Calculated properties

Q: What does r2SCAN+U give for KNa4F5 (R-3m)?
A: The density is 2.82 g cm⁻³ and the signed distance to the hull of all other phases (positive above) is 23 meV per atom.

Task: estimate the DFT-PBE result for Au2GdMg (P4/mmm, tetragonal).
Answer: density 11.10 g cm⁻³, cohesive energy of the solid 3.55 eV/atom and DOS at the Fermi level 0.63 per eV per atom

Q: What does DFT (r2SCAN) give for AsCTa2V (Cmcm, orthorhombic)?
A: The density is 11.99 g cm⁻³, the signed distance to the hull of all other phases (positive above) is 74 meV per atom, the cohesive energy of the solid is 6.82 eV/atom and the DOS at the Fermi level is 0.53 per eV per atom.

Q: What does DFT (r2SCAN) give for HgNa3 (Fm-3m, cubic)?
A: The density is 4.08 g cm⁻³, the signed distance to the hull of all other phases (positive above) is 19 meV per atom, the cohesive energy of the solid is 1.06 eV/atom and the DOS at the Fermi level is 0.41 per eV per atom.
Experiment gives HgNa3 (α, Na3As type, P63/mmc) a density of 3.56 g/cm³ (307 K, X-ray density from lattice parameters).

Task: estimate the DFT (r2SCAN) result for cuprous chromite (P63/mmc, hexagonal).
Answer: density 5.66 g cm⁻³, signed distance to the hull of all other phases (positive above) -50 meV per atom and cohesive energy of the solid 5.03 eV/atom

Q: What does r2SCAN+rVV10 give for O12Se2TlV3 (P63, hexagonal)?
A: The density is 4.82 g cm⁻³, the signed distance to the hull of all other phases (positive above) is -16 meV per atom and the cohesive energy of the solid is 5.01 eV/atom.

Q: What does r2SCAN+rVV10 give for BaMg5Sb4 (I-4m2, tetragonal)?
A: The density is 4.15 g cm⁻³, the signed distance to the hull of all other phases (positive above) is 33 meV per atom and the cohesive energy of the solid is 2.94 eV/atom.

Q: What does DFT (r2SCAN) give for Ba2NbO6Rh (Fm-3m, cubic)?
A: The density is 7.08 g cm⁻³ and the cohesive energy of the solid is 5.97 eV/atom.